DFT results

Calculations on tetragonal BaO2 (I4/mmm) with DFT (r2SCAN) yield a magnetization M of 0.00 μ_B/atom.
With DFT (r2SCAN), we obtain for Cu2I2KSr2 (P-6m2) (wavelength: 633, thickness: 10) a smallest principal value of ħω_p of 0.38 eV, a power reflection coefficient at 633 nm of 44 %, a LSPR quality factor −ε′/ε″ (λ = 633 nm) of 0.00, a L* of 60, an a* (CIE 1976 L*a*b*) of 14 and a color coordinate b* of 18.
Calculations on TiMo2AlC2 (P63/mmc) (wavelength: 633, thickness: 10) with PBEsol, from the optical spectrum yield a Drude plasma energy ħω_p of 3.35 eV.
With PBEsol, for the best-conducting or the mean polarisation, we obtain for Ba6Pd2Si (P-62m) (wavelength: 633, thickness: 10) an energy of the lowest-lying plasmon mode for the most conducting or the mean polarization of 7.82 eV.
Calculations on Ba2GaSn (Amm2) with DFT (r2SCAN) yield a formation enthalpy of -0.67 eV atom⁻¹.
With DFT (r2SCAN), we obtain for Cl6HoNa3 (R-3) (without spin polarization) a formation enthalpy of -2.32 eV atom⁻¹.
With DFT (r2SCAN), we obtain for HfRe (Fd-3m) a magnetization M of 0.00 μ_B/atom.
Calculations on Ti2AlN (P63/mmc) with DFT (r2SCAN) yield a plasma energy ħω_p (r2SCAN) of 3.94 eV, a line resistivity at 8 nm linewidth and 300 K (square cross-section, r2SCAN) of 29.3 μΩ·cm, a phonon contribution to the electrical resistivity at 77 K (Ziman formula) of 0.96 μΩ·cm, a r2SCAN relative temperature coefficient of the electron-phonon resistivity, d(ln ρ)/dT, at 300 K of 0.46 % per K, a τ_Drude (300 K, r2SCAN) of 17.5 fs and a r2SCAN electrical resistivity anisotropy ratio (max/min) of 1.49.
With r2SCAN+rVV10, we obtain for N2TeTh2 (I4/mmm) a static dielectric constant of 29.5.
Calculations on CaRb2S2 (Ibam) with r2SCAN+rVV10 yield a magnetization M of 0.00 μ_B/atom.
Calculations on BrH2Li2N (Pm) with HSE06+D3 yield a volume per atom of 11.9 Å³/atom.
With DFT (r2SCAN), we obtain for Lu2PdZn (Fm-3m) a width of the photon-energy range with indefinite permittivity of 0.00 eV, a C* of 17, a L* of 73, an a* (CIE 1976 L*a*b*) of 5, a color coordinate b* of 16 and a smallest principal value of ħω_p of 5.42 eV.